compound  case  functional  remark  result
a-SiO₂ with an OH site density of 4.1 sites/nm²  reaction [C2H3O2]* + Ru(EtCp)2 → EtCp* + [C2H3O2]Ru(EtCp) (Ru(EtCp)2 = bis(ethylcyclopentadienyl)ruthenium) at a full inhibitor layer of acetic acid (bound by AcOH + OH* → C2H3O2* + H2O; 3.4 per nm²), less one molecule per cell,, 1.45 nm² supercell  optB88-vdW//r2SCAN+rVV10  not checked against measurements; one patch of a glass that a learned potential made; the slab has a lower form  reaction energy to the adsorbed products, relative to the separated reactants 0.98 eV; reaction energy between isolated reactants and isolated products 2.53 eV
reaction Mo((CH3)3CN)2(N(CH3)2)(NH3)* → Mo((CH3)3CN)2(NH3)* + N(CH3)2* on Mo/N-terminated β-Mo2N(001)  -  rev-vdW-DF2  this method puts whole depositions too far uphill; the program warned about an electronic state  reaction energy for separately adsorbed reactants and products 0.02 eV
the reaction CCHCCHCH(C)O* → CCHCCCH(C)O* + H* on Ru(10-15)  -  optB88-vdW//rev-vdW-DF2  not checked against measurements  reaction energy for separately adsorbed reactants and products 0.27 eV
W(110) with 8.0×10¹⁴ F/cm² on its terrace  etch step *WOF + *F → WOF2(g) (the W is an adatom, and takes F from the terrace), 1.13 nm² surface cell  r2SCAN+rVV10  not checked against measurements; a structure isn't fully relaxed; its electronic state is in doubt; other bonds change too; the open-shell product is less sure  energy of reaction with the products at infinite separation 4.83 eV; energy to desorb the gaseous product from its lowest-energy adsorbed form found 4.80 eV
bare Cu(111) surface  reaction C2F3O2* → C2F3O* + O* at a full inhibitor layer of CF3COOH (bound by CF3COOH → C2O2F3* + ½ H2; 6.1 per nm²), 1.48 nm² supercell  r2SCAN+rVV10  this method missed its lab check on layers' densities and losses; other bonds change too; the products may lie far above their lowest places  reaction energy before product desorption 1.88 eV
amorphous Si₃N₄ surface with 4.3 F/nm² and 4.3 NH/nm²  etch step (*N)SiF3 + HF(g) + HF(g) → *NH + HF(g) + SiF4(g) (HF breaking the last Si-N back bond, with a second HF as the proton's relay; once the site has reacted with 2 HF), initial coordination shell of the reacting Si: 3 F at 1.57, 1.57 and 1.58 Å plus 1 N at 1.68 Å, scissile bond 1.68 Å, supercell area 1.16 nm²  rev-vdW-DF2//r2SCAN+rVV10  not checked against measurements; its edge-sharing tetrahedra may be unusually reactive; one patch of a glass that a learned potential made; one site of one small amorphous model; the reference surface relaxed to a lower form; the surface is metastable, as it has a lower form  ΔE_rxn with reactants and products at infinite separation -0.39 eV; adsorbed product complex energy with respect to the isolated reactants -1.02 eV; total desorption energy of the two gaseous products 0.63 eV
CCHCHC + O → CCHCC + OH reaction with all species adsorbed on Rh(211)  -  rev-vdW-DF2  not checked against measurements  reaction energy for separately adsorbed reactants and products 0.46 eV
Mo(110) with 3.6×10¹⁴ F/cm² on its terrace  etch step *MoO2 + *F → MoO2F(g) (the Mo is an adatom, and takes F from the terrace), 1.12 nm² surface cell  r2SCAN+rVV10  not checked against measurements; the open-shell product is less sure  energy of reaction with the products at infinite separation 5.67 eV; E_des of the gaseous product 4.84 eV; energy to desorb the gaseous product from its lowest-energy adsorbed form found 5.51 eV